TiGeO4 (space group F-43m)
functional: GGA-PBEsol
volume per atom: 23.0 Å³/atom